Computed values

Formula	Space group	System	Functional	Remark	Result	measured
rock-salt CsCl	Fm-3m	(001) surface, 13.8 Å film	DFT (PBE)	-	computed bandgap energy 4.70 eV	bulk CsCl (Pm-3m): band gap = 8.3 eV
Mg4ZrN4	P-43m	Cu substituting for Mg (site 2 of 2), 1 in 16	DFT (PBE)	-	computed widest band gap in the vicinity of the Fermi level 2.223 eV; computed energy gap between occupied and unoccupied states 0.000 eV	-
ordered Sn0.5Si0.5O2	P-42_1m	neutral oxygen-site vacancy (3-fold site), 24-atom cell, μ_i = μ_i(pure element)	SevenNet-0 (machine-learned potential)	-	formation energy E_f 4.20 eV	-
AlScYN3	P3m1	(11-20)-oriented surface, 6.4 Å thick film	DFT-LDA	doubtful: it includes the strain energy of another functional's geometry	surface formation energy 2.24 J/m²	-
Sn2S2SeTe	P3m1	-	optB88-vdW	-	mean density of states in a window of roughly ±0.4 eV centred on E_F 0.287 states/eV per atom	-
Zn2CdS2Se	P3m1	-	HSE06@PBE	-	computed bandgap energy 1.58 eV	-
BiFeI	Pmn2_1	(1 0 0)-oriented surface, 9.3 Å thick film	PET-OMat-S (machine-learned potential)	-	surface formation energy 0.47 J/m²	-
AlInB2Sb4	Cm	-	PET-OMat-S (machine-learned potential)	-	bulk modulus B_0 54 GPa	-
AgK3Se2O8	P-3m1	-	DFT (PBE)	-	ΔH_f -1.16 eV per atom	-
CrTi3N4	P4/mmm	-	r2SCAN meta-GGA	-	lattice parameter a 2.989 Å; length of lattice vector c 8.423 Å	-
Al5AsSbP3	Pm	-	AM05	-	mean atomic volume 22.6 Å³/atom	-
BiSbI6	P312	two-dimensional structure, 1L	DFT-LDA	doubtful: it includes the strain energy of another functional's geometry	ΔH_f -0.72 eV per atom	-